With r2SCAN, we obtain for V5Cr4 intermetallic (I4/mmm) a lattice constant a of 8.745 Å, a lattice constant c of 2.893 Å, a density of 6.945 g/cm³, a mean distance to the nearest neighbour of 2.483 Å and a shortest distance between two atoms of 2.474 Å.
Calculations on YPtAu2 intermetallic (I-4m2) with r2SCAN yield a lattice constant a of 4.154 Å and a lattice constant c of 8.667 Å.
With r2SCAN, we obtain for Ga7InP6As2 (Cm) a lattice constant a of 25.80 Å, a lattice constant b of 3.932 Å and a lattice constant c of 6.814 Å.
With PBEsol, we obtain for a Ni-on-Fe substitution in Fe3Sn intermetallic (P63/mmc) (1 in every 18 substituted) a lattice constant a of 5.340 Å, a lattice constant c of 4.254 Å, a mean distance from the doped site to its 12 nearest neighbours of 2.638 Å and a change in volume per atom of -0.244 %.
With r2SCAN, we obtain for AcScO3 (Imma) a lattice constant a of 5.786 Å, a lattice constant b of 8.199 Å and a lattice constant c of 5.847 Å.
Calculations on an As-on-Sn substitution in stannite-type SnHgCu2S4 (1 in every 4 substituted) with r2SCAN yield a lattice constant a of 5.579 Å, a lattice constant c of 10.89 Å, a mean distance from the doped site to its 4 nearest neighbours of 2.399 Å and a change in volume per atom of -0.693 %.
With r2SCAN, we obtain for a Ti-on-Hf substitution in Mg3Hf2 intermetallic (R-3m) (1 in every 14 substituted) a lattice constant a of 3.184 Å, a lattice constant c of 38.38 Å, a mean distance from the doped site to its 12 nearest neighbours of 3.118 Å and a change in volume per atom of -0.821 %.
With r2SCAN, we obtain for TaSiC2 (R3m) a lattice constant a of 3.213 Å and a lattice constant c of 65.78 Å.